When Mg on the Ga site adjacent to Cd on the Ga site in GaN (total magnetization (μB): 1 for q = -1, 0 for q = -2) is calculated with DD-r2SCAN (remark: the pair isn't bound at some charges), the configuration coordinate displacement ΔQ for the -1/-2 transition is 1.66 amu^½ Å and the maximum atomic displacement between charge states -1 and -2 is 0.10 Å.
When O_i point defect near the interface of a-HfO$_{2}$ on a-Al$_{2}$O$_{3}$ (1.8 Å deep in the a-HfO$_{2}$ layer measured from interface 1, with bonds to 2 Al and 1 O when charged +2, and to 4 Al when charged -2) is calculated with HSE06 (remark: one site in one model; the defect moves or rebonds away from this site; not converged with the cell's size; its depth differs with its charge; this method missed its lab check; includes rebonding), the configuration coordinate displacement ΔQ for the 0/-2 transition is 21.4 amu^½ Å.